Computed values

Calculations on Zr₂HO₃ (Pn3̄m, No. 224) with MACE-MPA-0 (machine-learned potential) (remark: doubtful: the cell and its end members may not have kept one structure) yield a mixing energy relative to ZrH₂ and ZrO₂ in the Fm3̄m structure of 67.39 meV/atom.
With PBEsol, we obtain for ZrHO (F4̄3m, No. 216) (remark: doubtful: it includes the strain energy of another functional's geometry) a mixing energy relative to ZrH₂ and ZrO₂ in the Fm3̄m structure of 224.1 meV/atom.